Simulation summary

At the optB88-vdW level, elpasolite cesium lithium yttrium chloride (+2% [110] uniaxial strain, lateral dimensions fixed) (remark: doubtful) shows a hole effective mass (harmonic mean over directions) of 1.608 m₀.
According to mBJ, potassium lead tin fluoride (K2PbSnF6) in P4/mmm has a hole effective mass (harmonic mean over directions) of 0.365 m₀.
At the GGA-PBEsol level, zinc lutetium oxide (ZnLu2O4) in I4/mmm shows a hole effective mass (harmonic mean over directions) of 0.700 m₀.
According to optB88-vdW, Al7As4Sb3 in R3m (+1% biaxial strain parallel to (0001)) has a hole effective mass (harmonic mean over directions) of 0.237 m₀.
At the LDA level, cubic calcium hafnate (remark: doubtful) shows a hole effective mass (harmonic mean over directions) of 1.273 m₀.
At the GGA-PBEsol level, HfZr2SiO8 in C222 (remark: doubtful) shows a hole effective mass (harmonic mean over directions) of 3.283 m₀.
According to r²SCAN+D4, BiOBr (bismuthyl bromide) in Pnma (+1.5% biaxial strain parallel to (001)) has a hole effective mass (harmonic mean over directions) of 1.114 m₀.
According to GGA-PBEsol, a free-standing 2D crystal of In2TeSe (biaxial strain ε_∥ = +2%) has a hole effective mass (harmonic mean over directions) of 0.708 m₀, an E_strain of 4.366 meV atom⁻¹ and a mean in-plane 2D stress (positive = tensile) of 0.603 N/m.
At the rev-vdW-DF2 level, SbBN2 in P-3m1 (ε_[0001] = +3%, uniaxial) shows a hole effective mass (harmonic mean over directions) of 0.589 m₀, an E_strain of 0.792 meV atom⁻¹ and a longitudinal stress in uniaxial tension (+) or compression (−) of 0.703 GPa.
At the WC level, scandium aluminum nitride (Sc3Al2N5) in R-3m shows a hole effective mass (harmonic mean over directions) of 0.459 m₀.
At the LDA level, 2H-CuGaO2 in P63/mmc (+1% biaxial strain in the (11-20) plane, other dimensions held) (remark: doubtful) shows a hole effective mass (harmonic mean over directions) of 2.995 m₀.
According to vdW-DF-cx, WSSe in P-6m2 (-3% biaxial strain in the (0001) plane, other dimensions held) (remark: doubtful) has a hole effective mass (harmonic mean over directions) of 0.857 m₀.
At the GGA-PBE level, GeSiN2O in P21 (-1.2% biaxial strain parallel to (001)) (remark: doubtful) shows a hole effective mass (harmonic mean over directions) of 1.870 m₀.
According to optB88-vdW, barium zirconium titanium oxide (Ba2ZrTiO6) in P4/mmm (-0.75% biaxial strain parallel to (001)) has a hole effective mass (harmonic mean over directions) of 1.268 m₀.
According to GGA-PBE, calcium lead zirconium oxide (CaPbZr2O6) in I-42m has a hole effective mass (harmonic mean over directions) of 1.190 m₀.
According to PBE+D3(BJ), Ga2SeS in P3m1 (at 4.5 GPa) has a hole effective mass (harmonic mean over directions) of 0.267 m₀.